DFT results

[r2SCAN with HSE06 band edges] B-tantalum pentoxide, Re at the Ta position (Re_Ta): zero phonon line (hole capture at charge +1) = 2.58 eV, relaxation energy (hole capture at charge +1) = 0.89 eV, mean phonon energy (hole capture at charge +1) = 79 meV, lower bound on the Huang Rhys factor (hole capture at charge +1) = 11.2, classical barrier to nonradiative capture (hole capture at charge +1) = 0.79 eV, emission peak if radiative (hole capture at charge +1) = 1.68 eV